We ran HSE06-D3(BJ)//r2SCAN+rVV10 on the reaction Mo(CO)6 → MoC6O6* (in which its C bonds to the surface's O) on monoclinic HfO2(001) after amination to coverages of 3.8 nm⁻² bridging NH2 and 3.8 nm⁻² bridging OH (1.06 nm² periodic slab model) (remark: not checked against measurements; the slab has a lower form) and found that its reaction energy (from the separated reactants to the adsorbed products) is -0.45 eV.
We ran r2SCAN+rVV10 on the reaction Mo(CO)6 → Mo(CO)5* + CO* at a full inhibitor layer of 1-hexyne (bound by BuCCH → C6H9* + ½ H2; 5.6 per nm²) on TiN (100), bare (1.78 nm² periodic slab model) (remark: not checked against measurements; from a constrained structure, not a true saddle; its electronic state is in doubt; the inhibitors move aside, over an unknown barrier) and found that its activation barrier (from the adsorbed state) is 3.95 eV.
We ran transition-state theory on optB88-vdW//r2SCAN+rVV10 on the reaction O-H* + Co(iPr-amd)2 → O-Co(iPr-amd)* + HiPr-amd (Co(iPr-amd)2 = bis(N,N'-diisopropylacetamidinato)cobalt) at a full inhibitor layer of (dimethylamino)trimethylsilane (bound by SiMe3(NMe2) + H* → SiC3H9* + C2H7N; 2.8 per nm²) on amorphous SiO2 with 4.1 OH/nm² (in-plane cell area 1.45 nm², pressure of the gas 10 Pa) (remark: not checked against measurements; a higher saddle may lie on the way; from a constrained structure, not a true saddle; one patch of a glass that a learned potential made; the slab has a lower form; the true top may be higher; with estimated vibrations) and found that its Arrhenius activation energy of the reaction from the adsorbed state (250 °C) is 2.63 eV, its log10 of the rate constant of the reaction from the adsorbed state in s⁻¹ (250 °C) is -16.0 and its log10 of the reaction probability per collision (250 °C) is -25.8.
When the reaction MoO2Cl2 → MoOCl2* + O* on W(110)-(2×1)-O (0.5 ML, threefold hollow sites) (in-plane cell area 1.13 nm², pressure of the gas 10 Pa) is calculated with transition-state theory on optB88-vdW//r2SCAN+rVV10 (remark: r2SCAN+rVV10 missed its lab check on sticking probabilities; a bond of the adsorbed molecule is much longer than in the gas; a higher saddle may lie on the way; a structure isn't fully relaxed; the path was followed in a higher electronic state; the product can fall back, so it assumes a further step that takes 1 s; with estimated vibrations), the log10 of the net rate per site in s⁻¹, ignoring competing reactions (150 °C) is 2.8, the log10 of the net rate per site in s⁻¹, ignoring competing reactions (250 °C) is 2.4, the log10 of the net rate per site in s⁻¹, ignoring competing reactions (350 °C) is 2.1 and the log10 of the net rate per site in s⁻¹, ignoring competing reactions (450 °C) is 0.9.
When the reaction C5H9O2* → C4H9* + CO2 at a full inhibitor layer of pivalic acid (bound by tBuCOOH → C5H9O2* + ½ H2; 3.4 per nm²) on bare Cu(111) (1.48 nm² cell) is calculated with transition-state theory on rev-vdW-DF2//r2SCAN+rVV10 (remark: r2SCAN+rVV10 missed its lab check on layers' densities and losses; faster ways of decomposing weren't searched; with estimated vibrations), the log10 of the net rate per site in s⁻¹, ignoring competing reactions (150 °C) is -19.4, the log10 of the net rate per site in s⁻¹, ignoring competing reactions (250 °C) is -13.2, the log10 of the net rate per site in s⁻¹, ignoring competing reactions (350 °C) is -8.9 and the log10 of the net rate per site in s⁻¹, ignoring competing reactions (450 °C) is -5.9.
When the reaction [C12H28NSi]* + Ru(EtCp)2 → EtCp* + [C12H28NSi]Ru(EtCp)* (Ru(EtCp)2 = bis(ethylcyclopentadienyl)ruthenium) at a full inhibitor layer of (dimethylamino)dimethyl(octyl)silane (bound by SiMe2(nOct)(NMe2) → SiC12H28N* + ½ H2; 1.9 per nm²) on bare Ru(0001) slab (in-plane cell area 1.57 nm², pressure of the gas 10 Pa) is calculated with transition-state theory on r2SCAN+rVV10 (remark: not checked against measurements; from a constrained structure, not a true saddle; the final products' energy is unknown; with estimated vibrations), the log10 of the net rate per site in s⁻¹, ignoring competing reactions (150 °C) is -41.7, the log10 of the net rate per site in s⁻¹, ignoring competing reactions (250 °C) is -34.0 and the log10 of the net rate per site in s⁻¹, ignoring competing reactions (350 °C) is -28.8.